Within r²SCAN, cobalt monoboride [Pnma] (under biaxial strain of -0.75% in the (100) plane) is found to have a density of electronic states g(E) within roughly 0.2 eV on either side of the Fermi level of 0.234 states/eV per atom, a ΔE vs. the undeformed cell of 1.542 meV/atom and an average in-plane stress (tensile positive) of -3.879 GPa.
LiCoN [Pmn2_1] (under biaxial strain of +1.5% in the (010) plane) was studied in GGA-PBEsol, where its density of electronic states g(E) within roughly 0.2 eV on either side of the Fermi level equals 0.517 states/eV per atom, its ΔE vs. the undeformed cell equals 2.662 meV/atom and its average in-plane stress (tensile positive) equals 3.044 GPa.
Within r²SCAN, AgCuCoSn [Pmmm] (sheared by +1.5% between the [010] and [100] axes) is found to have a density of electronic states g(E) within roughly 0.2 eV on either side of the Fermi level of 0.620 states/eV per atom, a mean Fermi velocity ⟨vF⟩ of 3.823 10⁵ m/s, a ΔE vs. the undeformed cell of 0.895 meV/atom and a τ_shear of 1.316 GPa.
Within GGA-PBEsol, Cu6Sn2BiSb [P-6m2] (remark: doubtful: the k-mesh, or the interpolation on it, may be too coarse) is found to have a density of electronic states g(E) within roughly 0.2 eV on either side of the Fermi level of 0.329 states/eV per atom.
VMn4Mo5 [P4/mmm] was studied in GGA-PBEsol, where its density of electronic states g(E) within roughly 0.2 eV on either side of the Fermi level equals 1.214 states/eV per atom, its Hill-averaged shear modulus GH equals 86.39 GPa, its E_Hill equals 234.9 GPa, its elastic stiffness coefficient c11 equals 386.3 GPa, its elastic stiffness coefficient c12 equals 227.3 GPa and its elastic stiffness coefficient c13 equals 219.2 GPa.
Zr2NbSb [P4/mmm] was studied in LDA, where its density of electronic states g(E) within roughly 0.2 eV on either side of the Fermi level equals 0.628 states/eV per atom and its mean Fermi velocity ⟨vF⟩ equals 3.965 10⁵ m/s.
Within HSE06, TiNi5 [Cmmm] is found to have a density of electronic states g(E) within roughly 0.2 eV on either side of the Fermi level of 0.480 states/eV per atom.
γ-Cu3Sn [Fm-3m] (at 16 GPa) was studied in HSE03, where its density of electronic states g(E) within roughly 0.2 eV on either side of the Fermi level equals 0.161 states/eV per atom and its mean Fermi velocity ⟨vF⟩ equals 15.46 10⁵ m/s.
BaCaP [P4/nmm] was studied in mBEEF, where its density of electronic states g(E) within roughly 0.2 eV on either side of the Fermi level equals 0.991 states/eV per atom.
Within GGA-PBEsol, NbPtSSe3 [P3m1] is found to have a density of electronic states g(E) within roughly 0.2 eV on either side of the Fermi level of 0.443 states/eV per atom.
Within rSCAN, BiP [C2/m] (at 0.5 GPa) is found to have a density of electronic states g(E) within roughly 0.2 eV on either side of the Fermi level of 0.231 states/eV per atom.
Y4Zn2Al [R-3m] was studied in r2SCAN+SOC, where its density of electronic states g(E) within roughly 0.2 eV on either side of the Fermi level equals 0.976 states/eV per atom.
InAuAs2 [C2/m] was studied in WC, where its density of electronic states g(E) within roughly 0.2 eV on either side of the Fermi level equals 0.248 states/eV per atom and its mean Fermi velocity ⟨vF⟩ equals 8.835 10⁵ m/s.
In2AlAs2Sb [P-3m1] (under biaxial strain of -0.5% in the (0001) plane) was studied in LDA, where its density of electronic states g(E) within roughly 0.2 eV on either side of the Fermi level equals 0.468 states/eV per atom.
Within r²SCAN, ordered Ba0.5Sr0.5AuSBr [P4mm] is found to have a density of electronic states g(E) within roughly 0.2 eV on either side of the Fermi level of 0.409 states/eV per atom.
Within MVS, V5Se4 [I4/m] (+2.25% (001) biaxial strain, out-of-plane dimension fixed) (remark: doubtful: the average over energy may be far from the value at the Fermi level itself, and can even change the other way) is found to have a density of electronic states g(E) within roughly 0.2 eV on either side of the Fermi level of 0.760 states/eV per atom.
Within HSE06, VCu [P4/mmm] is found to have a density of electronic states g(E) within roughly 0.2 eV on either side of the Fermi level of 0.616 states/eV per atom and a mean Fermi velocity ⟨vF⟩ of 5.979 10⁵ m/s.
Mg2Ni3As [R-3m] was studied in HSE06, where its density of electronic states g(E) within roughly 0.2 eV on either side of the Fermi level equals 0.357 states/eV per atom.
TaOsAgO6 [P312] (under biaxial strain of -1% in the (0001) plane) was studied in r²SCAN, where its density of electronic states g(E) within roughly 0.2 eV on either side of the Fermi level equals 0.246 states/eV per atom, its near-EF spin polarization equals 99.86 %, its largest on-site spin moment equals 1.586 μB, its ΔE vs. the undeformed cell equals 2.371 meV/atom and its average in-plane stress (tensile positive) equals -2.785 GPa.
Within MGGAC, Ta3Ni [Cmmm] (at a pressure of 8 GPa) is found to have a density of electronic states g(E) within roughly 0.2 eV on either side of the Fermi level of 0.933 states/eV per atom and a mean Fermi velocity ⟨vF⟩ of 3.852 10⁵ m/s.
Within GGA-PBEsol, D022 VPt3 [I4/mmm] (-0.75% biaxial strain in the (100) plane) is found to have a density of electronic states g(E) within roughly 0.2 eV on either side of the Fermi level of 0.938 states/eV per atom, a mean Fermi velocity ⟨vF⟩ of 3.053 10⁵ m/s, a near-EF spin polarization of 24.83 %, a largest on-site spin moment of 0.441 μB, a ΔE vs. the undeformed cell of 1.873 meV/atom and an average in-plane stress (tensile positive) of -2.607 GPa. When unstrained VPt3 (phase not stated) is measured, the ordered moment is 1 μB (for V, 1.7 K, atomically ordered).
Within OFR2, NiAgCuAl5 [P3m1] is found to have a density of electronic states g(E) within roughly 0.2 eV on either side of the Fermi level of 0.264 states/eV per atom.
Within PBEsol+SOC, europium diselenide [P4/nmm] (fixed LaSe2 cell) is found to have a density of electronic states g(E) within roughly 0.2 eV on either side of the Fermi level of 1.877 states/eV per atom, a largest on-site spin moment of 6.297 μB and a largest absolute orbital contribution to an atom's magnetic moment of 0.616 μB.
Within LDA (VWN), Ta5Fe4Cu [P4/mmm] is found to have a density of electronic states g(E) within roughly 0.2 eV on either side of the Fermi level of 0.798 states/eV per atom, a near-EF spin polarization of 47.42 % and a largest on-site spin moment of 0.983 μB.
Ti2AuAl [I4/mmm] (fixed Hf2AuAl cell) was studied in WC, where its density of electronic states g(E) within roughly 0.2 eV on either side of the Fermi level equals 1.034 states/eV per atom, its mean Fermi velocity ⟨vF⟩ equals 2.904 10⁵ m/s, its near-EF spin polarization equals -3.02 % and its largest on-site spin moment equals 0.568 μB.
2H-NbTe2 [P63/mmc] was studied in r2SCAN-L, where its density of electronic states g(E) within roughly 0.2 eV on either side of the Fermi level equals 1.047 states/eV per atom.
Within LDA, AuCu5Sn2 [Pmm2] is found to have a density of electronic states g(E) within roughly 0.2 eV on either side of the Fermi level of 0.263 states/eV per atom.
Re4Fe2PtCo3 [P4mm] was studied in GGA-PBEsol (remark: doubtful), where its density of electronic states g(E) within roughly 0.2 eV on either side of the Fermi level equals 1.214 states/eV per atom, its near-EF spin polarization equals 19.80 % and its largest on-site spin moment equals 1.998 μB.
B4N3Sb [Amm2] was studied in WC, where its density of electronic states g(E) within roughly 0.2 eV on either side of the Fermi level equals 0.177 states/eV per atom.
Ag4Pb [R-3m] was studied in HSE06, where its density of electronic states g(E) within roughly 0.2 eV on either side of the Fermi level equals 0.303 states/eV per atom.
MnFe2In3 [P4/mmm] was studied in GGA-PBEsol (remark: not the ground state), where its density of electronic states g(E) within roughly 0.2 eV on either side of the Fermi level equals 1.087 states/eV per atom, its near-EF spin polarization equals -57.91 %, its largest on-site spin moment equals 3.068 μB, its orbital moment m_orb of the most strongly magnetic element equals 0.019 μB, its Hill-averaged shear modulus GH equals 41.35 GPa and its E_Hill equals 109.2 GPa.
BaCuZn2 [Cmcm] (under biaxial strain of +1% in the (100) plane) was studied in GGA-PBEsol (remark: doubtful: the average over energy may be far from the value at the Fermi level itself, and can even change the other way), where its density of electronic states g(E) within roughly 0.2 eV on either side of the Fermi level equals 0.485 states/eV per atom.